| crystal | space group | theory | crystal density [g/cc] | formation energy ΔE_cp relative to the most competing phases [meV/atom] | cohesive energy per atom [eV per atom] | density of states at the Fermi energy [per eV per atom] |
|---|---|---|---|---|---|---|
| Mo6Ta | I4/mmm, tetragonal | DFT-r2SCAN | 11.27 | 0 | 6.05 | 0.39 |